[PET-OMat-S (machine-learned potential)] GaAlNP (P3m1): lowest optical phonon at the zone centre (negative if imaginary) = 65.44 cm⁻¹
[PBE] HfTi4N5 (I4/m), (001) surface, 4.3 Å film: work function = 2.54 eV
[PBEsol] TaTi3Si4 (Pmmm), As at the Si position (site 1 of 2), 1 in 16: substitution energy = 0.12 eV
[LDA] (100)-oriented Ge2Si surface (Imma), 4.0 Å film, hydrogen-capped: ionization potential = 4.76 eV
[PBE] (001)-oriented ordered Hf0.5Zr0.5O2 surface (P21), 15.6 Å film: ionization potential = 4.30 eV
[PBEsol] (11-20)-oriented NiPt surface (R-3m), 6.7 Å film: work function = 4.53 eV
[HSE06@PBE] GeSi3O8 (P-4): calculated widest gap near the Fermi level = 7.113 eV, calculated gap between filled and empty levels = 7.113 eV
[PBEsol] hcp Hf (P63/mmc), (10-10) surface, 21.9 Å film: surface energy = 2.03 J/m²